monoclinic CsCr(PO4)2 in C2/m, monoclinic was studied in r2SCAN+U, where its plasma energy ħω_p equals 0.87 eV, its rms band velocity at the Fermi level equals 1.51 ×10⁵ m/s, its product of electrical resistivity ρ and carrier mean free path λ equals 117 ×10⁻¹⁶ Ω m², its ωp,min equals 0.11 eV, its highest plasma frequency ωp in any direction equals 1.44 eV and its ρ × λ (best axis) equals 47.2 ×10⁻¹⁶ Ω m². tetragonal Ta4FeP in P4/mcc, tetragonal was studied in DFT-r2SCAN, where its plasma energy ħω_p equals 1.77 eV, its rms band velocity at the Fermi level equals 2.16 ×10⁵ m/s, its product of electrical resistivity ρ and carrier mean free path λ equals 38.8 ×10⁻¹⁶ Ω m², its ωp,min equals 1.24 eV, its highest plasma frequency ωp in any direction equals 2.52 eV and its ρ × λ (best axis) equals 22.5 ×10⁻¹⁶ Ω m². Within DFT-r2SCAN, tetragonal CaY4Pd15 in P4/mmm, tetragonal is found to have a plasma energy ħω_p of 4.15 eV, an rms band velocity at the Fermi level of 4.81 ×10⁵ m/s, a product of electrical resistivity ρ and carrier mean free path λ of 16.6 ×10⁻¹⁶ Ω m², an ωp,min of 3.88 eV, a highest plasma frequency ωp in any direction of 4.28 eV and a ρ × λ (best axis) of 15.2 ×10⁻¹⁶ Ω m². Within DFT-r2SCAN, rhombohedral Am7O12 in R-3, rhombohedral is found to have a plasma energy ħω_p of 0.57 eV, an rms band velocity at the Fermi level of 0.78 ×10⁵ m/s, a product of electrical resistivity ρ and carrier mean free path λ of 124 ×10⁻¹⁶ Ω m², an ωp,min of 0.52 eV, a highest plasma frequency ωp in any direction of 0.67 eV and a ρ × λ (best axis) of 97.9 ×10⁻¹⁶ Ω m².